Simulation summary

bare, unpassivated (0001) surface of the α polymorph of Al$_{2}$O$_{3}$, surface Al atom (bonded to 6 O; 0.7 Å below the adsorbate-free surface's top heavy atom) beside the adsorbed product of the step SiMe2(NMe2)2 → SiMe2(NMe2)* + NMe2*, at a coverage of 0.73/nm² by r²SCAN ΔSCF on r²SCAN+rVV10 geometries (remark: its lab check passed, but had no case like this; its calibration, in a metal, may not carry over; the product may have lower forms) => Al 2p3/2 core-electron binding energy (CEBE) from the adsorbate-free substrate's vacuum level on a scale anchored to one measured line 78.86 eV